First-principles data

bare (111) surface of cubic bixbyite In₂O₃, etch step CCl4(g) → CCl3 (near the surface, with no covalent bond to it) + Cl (on 2 In), where the CCl3 is held as a cation (CCl4 breaking its C-Cl bond), 1.78 nm² cell
functional: transition-state theory on RPBE//r²SCAN+rVV10
remark: not checked against measurements
log10(r/s⁻¹) for barrier crossing per vacant site from the gas at 1 Torr and 250 °C: -5.5
log10(r/s⁻¹) for barrier crossing per vacant site from the gas at 1 Torr and 600 °C: -2.3

the reaction Mo(HCl)(NH2)Cl4* → Mo(NH2)Cl4* + HCl* on Mo/N-terminated β-Mo2N(001)
functional: rev-vdW-DF2
molybdenum-chlorine distance in the activated complex (bond being broken): 3.07 angstrom
TS imaginary mode frequency with a frozen slab (absolute value): 79 1/cm
transition-state net Bader charge of the adsorbate: -1.14 e
zero-point vibrational energy correction to the forward reaction barrier: 0.00 eV

Rh(Me-amd)(CO)₂* -> Rh(CH₃NC(CH₃)NCH₂)(CO)₂* + H* on Rh(111) with 5.1×10¹⁴ C₂H₅ cm⁻² preadsorbed, 1.57 nm² cell, Me-amd: N,N'-dimethylacetamidinate
functional: r²SCAN+rVV10//rev-vdW-DF2
remark: the same calculation in rev-vdW-DF2 missed its lab check on clean surfaces' barriers; the slab's lower magnetic state isn't used
ΔETS relative to the clean surface (gas-phase reference for both): 2.22 eV

interstitial O near the interface of amorphous Al2O3 on amorphous SiO2, 5.6 Å into the amorphous SiO2 from interface 1, bonded to 1 O + 1 Si at charge +1, bonded to 2 Si at charge -2
functional: HSE06 hybrid DFT
remark: one site in one model; not converged with the cell's size; this method missed its lab check
effective U for charge state 0: 3.62 eV
effective U for charge state -1: -0.78 eV

Ir_Ti in a-TiN, mean over sites
functional: RPBE on r²SCAN geometries
remark: not checked against measurements; a learned potential made the glass; only 1 site gave a value; sites were chosen for an easy hop of the host's atom
defect-pair binding energy with a neighbouring V_Ti (positive: attractive, negative: repulsive): -0.01 eV
vacancy-hop activation energy relative to Ti self-diffusion (migration barrier difference minus binding energy): 0.06 eV

Ir(CH₂CHCH₂)₃(ads) → Ir(CH₂CHCH₂)₂(CH₂CCH₂)(ads) + H(ads) on Ir(211) at a CH₂CHCH₂ precoverage of 2.2 nm⁻², 1.82 nm² cell
functional: harmonic transition-state theory on optB88-vdW//rev-vdW-DF2
remark: the same calculation in rev-vdW-DF2 missed its lab check on clean surfaces' barriers; may be too fast, as any rise to the separated fragments isn't counted
log10(k1/s⁻¹), forward step, T = 200 °C: 6.1
log10(k1/s⁻¹), forward step, T = 300 °C: 7.3
log10(k1/s⁻¹), forward step, T = 400 °C: 8.1
log10 γ (reaction probability per gas-phase collision with the surface, no blocking by the layer, 300 °C): 0.0

second transition state in the aqueous oxidation of the Si-H bond of Si(SiH3)2(OH)-H (a cluster model of silicon) by peracetic acid with HF, 3 further explicit waters, etchant at 1 mol/L, its parts already together, multistep oxidation; at this point: 4 H transfers
functional: B3LYP-D4/C-PCM
r(Si–H_leaving): 1.482 angstrom
imaginary frequency (absolute value): 266 1/cm

B-for-Ge substitution at the (Ge2O)≡Ge• dangling-bond site near HfO₂ on Ge(001), 0.3 Å into the Ge from interface 2, the lower (001) face of Ge against HfO2
functional: HSE06 hybrid DFT
remark: one site in one model; this method missed its lab check
isotropic hyperfine coupling constant A_iso of the 11B nucleus with the most spin density, charge state -1: 294.5 MHz

uncoated rutile-phase SnO₂(110), ordered monolayer of the phosphonic acid C11H23O3P (R-PO(OH)2 → RPO3H* + H*, R = undec-10-enyl, H* on a surface anion)
functional: BEEF-vdW on rev-vdW-DF2 geometries
remark: this kind of calculation missed its lab check; sensitive to the slab's thickness; at one density or more, not every molecule is bonded to the surface; at one density or more, protons moved, so the layer isn't quite the equation's product; at one density or more, a proton has passed between the heads, so the equation gives their average form
most stable coverage by energy per molecule (among 2.33, 3.11 and 4.66): 2.33 molecules/nm²

reaction 5 HfSi(s) + Si2Cl6(g) → 7/2 HfSi2(s) + 3/2 HfCl4(g)
functional: optB88-vdW//rev-vdW-DF2
remark: this method missed its lab check, putting depositions too far uphill
ΔE_elec of reaction: -1.95 eV
ΔrG at 200 °C, pi = 1 bar for every gas: -2.48 eV
ΔrG at 300 °C, pi = 1 bar for every gas: -2.58 eV
ΔrG at 400 °C, pi = 1 bar for every gas: -2.67 eV

pristine Pt(111), ordered monolayer of the phosphonic acid C12H24F3O3P (R-PO(OH)2 → RPO3H* + ½ H2, R = 12,12,12-trifluorododecyl), 3.75 molecules per nm², 1 per cell
functional: BEEF-vdW on rev-vdW-DF2 geometries
remark: not checked against measurements
per-molecule reaction energy ΔEr (from the uncoated surface and gaseous reactant, ΔEr < 0 favorable): -1.24 eV
bare-surface work function Φ0: 5.92 eV

Al₃Sc (scandium trialuminide) in Pm3̄m, L12 structure, in tension along [211], other stresses relaxed
functional: r2SCAN meta-GGA
remark: past the first instability in r2SCAN
lateral strain in the [011̄] direction at 17.5% elongation: -1.6 %
lateral strain in the [011̄] direction at 20% elongation: -1.8 %
lateral strain in the [011̄] direction at 22.5% elongation: -1.9 %
lateral strain in the [011̄] direction at 25% elongation: -2.0 %
lateral strain in the [011̄] direction at 27.5% elongation: -2.3 %

fifth transition state in the aqueous cleavage of the Si-N bond of SiF2-NH in the ring SiF2NH(SiH2NH)2 (a cluster model of silicon nitride) by water (helped by H3PO4), 3 further explicit waters, etchant at 1 mol/L, associative path; at this point: Si-O breaks and 3 H transfers
functional: ωB97M-V/SMD//B3LYP-D4
Wiberg bond order (WBO) of the silicon–nitrogen bond to the leaving group: 0.54
IAO charge on the central Si atom: 1.91 e
leaving-nitrogen IAO charge: -0.95 e

In-Ga-Zn oxide (amorphous, 1:3:6 metal atomic ratio), O atom (bonded to 4 Zn; to 1 In and 3 Zn without the defect; 3.14 Å from the defect) at interstitial H (charge -1; as a hydroxyl; nearest metals Ga at 2.5 Å, Zn at 2.7 Å, Ga at 2.8 Å, Zn at 2.9 Å and In at 2.9 Å)
functional: LAK on r²SCAN geometries
remark: such values missed their lab check; a learned potential made the glass; metals trap two of the electrons, and in HSE06 such forms are almost never as stable as charge +1; includes a lasting rearrangement of the glass; the sign means little, as η is near 1
¹⁷O quadrupolar coupling constant C_Q: -1.74 MHz

diffusion of the pair of substitutional S and a vacancy on Si sites along the (110) twin boundary in MnP-type NiSi
functional: r2SCAN meta-GGA
remark: not checked against measurements
migration barrier along [001]: 1.91 eV
migration barrier along [11̄0]: 1.91 eV
lowest-direction migration energy relative to bulk: 0.44 eV
migration barrier in the easiest direction minus the bulk's, plus the segregation energy: -0.47 eV

bare Ga₂O₃(010) in its β phase, ordered monolayer of the sulfonic acid C18H38O3S (R-SO3H → RSO3* + H*, R = octadecyl, H* on a surface anion)
functional: r²SCAN+rVV10 on rev-vdW-DF2 geometries
remark: this kind of calculation missed its lab check
most stable coverage by energy per molecule (among 1.46, 2.91 and 4.37): 1.46 molecules/nm²

diamond-cubic germanium, substitutional oxygen atom, at the measured lattice, charge -1, C2v symmetry, local vibrational mode: the highest of 2, an asymmetric Ge-O-Ge stretch
functional: r2SCAN meta-GGA
ν_harm: 655 1/cm
ω_harm (64-site cell, 1 k-point): 676 1/cm
harmonic vibrational frequency with ¹⁸O substituted for ¹⁶O at the defect O atom: 621 1/cm

the gas-phase dissociative ionization e⁻ + MnCp(CO)2(OH2) → Mn(CO)2(OH2) + Cp⁺ + 2 e⁻
functional: ωB97M-V//ωB97X-D3(BJ)
remark: not checked against measurements; the double hybrid and the other functionals disagree; spin-contaminated
0 K thermochemical threshold energy: 12.14 eV

β-Si₃N₄(0001) surface terminated with 6.0 OH and 6.0 NH per nm², band of the N-H stretch of hydrogen-bonded NH bonded to two Si (one mode per cell) at the reacting site before the step O-H* + SiMe3(NMe2) → O-SiMe3* + HNMe2, 1.5 nm² cell
functional: DFT (PBEsol)
remark: not checked against measurements
infrared intensity per cell for polarization perpendicular to the surface: 6.7 km/mol

initially clean Mo(211) after adsorption of 16.5 S atoms per nm², 0.97 nm² cell
functional: r²SCAN+rVV10
remark: a rebuilt layer, which a real surface needn't reach; r2SCAN+rVV10's magnetism here may be an artefact
mean q_Bader(Mo) before modification, lifted surface Mo bonded to 4 added S atoms: -0.16 e
mean Bader charge of lifted surface Mo bonded to 4 S from the added atoms, after modification: 1.03 e
bond length d_avg before modification (unbroken backbonds to Mo neighbors, lifted surface Mo coordinated to 4 added S): 2.679 angstrom
Mo–Mo distance following modification, averaged over the intact back bonds of a lifted surface Mo carrying 4 added S: 2.702 angstrom

Si-substituted rutile GeO₂ (P42/mnm) ([Si] = 1.5×10²¹ cm⁻³, 4.17% of Ge sites), periodic array of neutral dopants, at the undoped r2SCAN lattice, no spin-orbit coupling
functional: r2SCAN meta-GGA
remark: not checked against measurements
number of free charge carriers in the host bands per impurity atom: 0.00

SiO₂(101) (α-cristobalite, 4.9 single silanols/nm²), band of the umbrella of CH3 bonded to Al (3 modes per cell) at the reacting site after the step O-SiMe3* + [AlMe2(OiPr)]2 → O-Al2Me3(OiPr)2* + SiMe4 (earlier: SiMe3(NMe2) binds at O-H and loses NMe2 as HNMe2), 1.6 nm² cell
functional: DFT (PBEsol)
remark: such values missed their lab check in r2SCAN+rVV10; the product may have lower forms
intensity-weighted average harmonic wavenumber: 1146 1/cm

gaseous BBr3(NHMe2)⁺, doublet, cation of: tribromo(dimethylamine)boron
functional: ωB97X-D3(BJ)
distance from the B centre to the nearest ligand Br atom: 1.913 angstrom
longest B(center)–Br(ligand) distance: 2.037 angstrom
d(B–N): 1.571 angstrom
smallest Br–B–Br bond angle: 85 °
widest angle at boron between two B–Br bonds: 117 °
minimum Br-B-N angle: 110 °

Ru2Al3 in I4/mmm, Ag migration by the vacancy mechanism, on Al's site, paired with a vacancy of Al
functional: optB86b-vdW on r²SCAN geometries
remark: not checked against measurements; an upper bound; activation energies built on it missed their lab check
migration energy in the (001) plane: 0.98 eV
Em (3D), upper bound: 2.46 eV
highest transition-state energy among the impurity hops, referenced to the ground-state impurity–vacancy complex: 0.12 eV